Simulation summary

gas-phase reaction MoCl5(SMe) → MoCl5 + SMe
functional: a collision-limit estimate on ωB97M-V//PBE0-D3(BJ)
remark: not checked against measurements; unsure, as CCSD(T) disagrees; spin-contaminated; the program warned about an electronic state
log10 of an upper bound on the high-pressure rate constant in s⁻¹ (200 °C): 12.6

gas-phase reaction [MgI2]2 → 2 MgI2
functional: a collision-limit estimate on r2SCAN-D4//PBE0-D3(BJ)
remark: not checked against measurements
log10 of an upper bound on the high-pressure rate constant in s⁻¹ (200 °C): 1.5
log10 of an upper bound on the high-pressure rate constant in s⁻¹ (300 °C): 4.2
log10 of an upper bound on the high-pressure rate constant in s⁻¹ (400 °C): 6.1

gas-phase reaction Si(OMe)3(acac) → Si(OMe)2(acac) + OMe, acac: acetylacetonato
functional: a collision-limit estimate on CCSD(T)//PBE0-D3(BJ)
remark: not checked against measurements
log10 of an upper bound on the high-pressure rate constant in s⁻¹ (200 °C): -12.9
log10 of an upper bound on the high-pressure rate constant in s⁻¹ (300 °C): -7.2
log10 of an upper bound on the high-pressure rate constant in s⁻¹ (400 °C): -3.3

gas-phase reaction GeMe3(NMe2) → GeMe2(NMe2) + Me
functional: a collision-limit estimate on ωB97M-V//PBE0-D3(BJ)
remark: not checked against measurements
log10 of an upper bound on the high-pressure rate constant in s⁻¹ (200 °C): -17.1
log10 of an upper bound on the high-pressure rate constant in s⁻¹ (300 °C): -10.9
log10 of an upper bound on the high-pressure rate constant in s⁻¹ (400 °C): -6.5

gas-phase reaction Hf(NHiPr)(NMe2)3 → Hf(NMe2)3 + NHiPr
functional: a collision-limit estimate on ωB97M-V//PBE0-D3(BJ)
remark: not checked against measurements
log10 of an upper bound on the high-pressure rate constant in s⁻¹ (200 °C): -26.9
log10 of an upper bound on the high-pressure rate constant in s⁻¹ (300 °C): -18.7
log10 of an upper bound on the high-pressure rate constant in s⁻¹ (400 °C): -12.9

gas-phase reaction Pd(PF3)2 → Pd(PF3) + PF3
functional: a collision-limit estimate on CCSD(T)//PBE0-D3(BJ)
remark: not checked against measurements
log10 of an upper bound on the high-pressure rate constant in s⁻¹ (200 °C): 3.8
log10 of an upper bound on the high-pressure rate constant in s⁻¹ (300 °C): 6.2
log10 of an upper bound on the high-pressure rate constant in s⁻¹ (400 °C): 7.9

gas-phase reaction [GaMe2(NEtMe)]2 → 2 GaMe2(NEtMe)
functional: a collision-limit estimate on r2SCAN-D4//PBE0-D3(BJ)
remark: not checked against measurements
log10 of an upper bound on the high-pressure rate constant in s⁻¹ (200 °C): 1.5
log10 of an upper bound on the high-pressure rate constant in s⁻¹ (300 °C): 4.9
log10 of an upper bound on the high-pressure rate constant in s⁻¹ (400 °C): 7.2

the gas-phase reaction Ag(hfac)(PF3) → Ag(hfac) + PF3, hfac: hexafluoroacetylacetonato
functional: a collision-limit estimate on CCSD(T)//PBE0-D3(BJ)
remark: not checked against measurements
log10 of an upper bound on the high-pressure rate constant in s⁻¹ (200 °C): 6.8
log10 of an upper bound on the high-pressure rate constant in s⁻¹ (300 °C): 8.8
log10 of an upper bound on the high-pressure rate constant in s⁻¹ (400 °C): 10.2

gas-phase reaction Ca(OH)2 → Ca(OH) + OH
functional: a collision-limit estimate on PBE0-D3(BJ)
remark: not checked against measurements
log10 of an upper bound on the high-pressure rate constant in s⁻¹ (200 °C): -30.7
log10 of an upper bound on the high-pressure rate constant in s⁻¹ (300 °C): -22.3
log10 of an upper bound on the high-pressure rate constant in s⁻¹ (400 °C): -16.4

gas-phase reaction TeClBr → TeCl + Br
functional: a collision-limit estimate on ωB97M-V//PBE0-D3(BJ)
remark: not checked against measurements; spin-orbit coupling is treated only roughly
log10 of an upper bound on the high-pressure rate constant in s⁻¹ (200 °C): -5.7
log10 of an upper bound on the high-pressure rate constant in s⁻¹ (300 °C): -2.0
log10 of an upper bound on the high-pressure rate constant in s⁻¹ (400 °C): 0.5

gas-phase reaction SiH3(OAc) → SiH3 + OAc
functional: a collision-limit estimate on ωB97M(2)//PBE0-D3(BJ)
remark: not checked against measurements
log10 of an upper bound on the high-pressure rate constant in s⁻¹ (200 °C): -34.0
log10 of an upper bound on the high-pressure rate constant in s⁻¹ (300 °C): -24.8
log10 of an upper bound on the high-pressure rate constant in s⁻¹ (400 °C): -18.3

gas-phase reaction AuI → Au + I
functional: a collision-limit estimate on PBE0-D3(BJ)
remark: not checked against measurements
log10 of an upper bound on the high-pressure rate constant in s⁻¹ (200 °C): -10.5
log10 of an upper bound on the high-pressure rate constant in s⁻¹ (300 °C): -6.2
log10 of an upper bound on the high-pressure rate constant in s⁻¹ (400 °C): -3.1